Calculated properties

Task: estimate the HSE12s result for AlSnMn (#131) (remark: doubtful; without LO-TO splitting).
Answer: highest Γ-point phonon frequency 284 1/cm

Q: What does WC give for ZnPdRhAl (#216) (remark: without LO-TO splitting)?
A: The highest Γ-point phonon frequency is 293 1/cm.

Q: What does r2SCAN give for SnMgPb2Te4 (#160) (ε_biax = +2% in the (11-20) plane) (remark: without LO-TO splitting)?
A: The highest Γ-point phonon frequency is 201 1/cm.

Q: What does PBEsol give for Zr4RuCu (Cmmm) (+0.5% biaxial strain in the (100) plane) (remark: without LO-TO splitting)?
A: The highest Γ-point phonon frequency is 224 1/cm.